Calculated properties

LDA on r²SCAN+rVV10 geometries gives a T-phase (P42/nmc) Hf0.5Zr0.5O2 (001) film with 6 layers of metal ions and vacuum on both sides (indexed on a 3.6 × 3.6 × 5.2 Å cell, Hf and Zr in alternate planes, with 1 × (O replaced by NH) on each face per 26 Å² cell) (remark: not checked against measurements; it may have no barrier to the lower form; only metastable) a surface energy γ (mean of both faces, relative to the crystal and free NH3 and H2O at 0 K) of 2.29 J/m^2 and an energy with respect to the bulk monoclinic (P21/c) phase and isolated NH3 and H2O molecules at 0 K of 695.3 meV per cation.
r²SCAN+rVV10 predicts that the band of the rock of CH3 bonded to C (mixed with the twist of CH2 bonded to C and S; rock of CH2 bonded to C and S; one mode per cell) at the reacting site after the step OH* + EtSH → SEt* + H2O on hydroxylated monoclinic HfO2(-111), with 2.3 terminal OH and 2.3 bridging OH per nm² (1.3 nm² cell) (remark: not checked against measurements; the product may have lower forms) has a surface-normal component of the infrared intensity per cell of 0.4 km/mol.
r²SCAN+rVV10 on r²SCAN geometries gives an extra Ca atom in amorphous ZrO2 (Fermi level at mid-gap) (remark: not checked against measurements; a learned potential made the glass) an equilibrium charge state of 2 e.
rev-vdW-DF2 predicts that MoOCl3* dissociation to MoOCl2* + Cl* on B/Mo(110) with 23.2 B atoms/nm² (1.12 nm² cell) has a Mo-Cl bond length in the transition state (breaking bond) of 2.53 Å, a ν‡ (magnitude of the imaginary frequency, fixed slab) of 46 cm⁻¹, a net atomic Bader charges summed over the adsorbate in the transition state of -1.45 e and a ZPE(TS) − ZPE(reactant state) of -0.02 eV.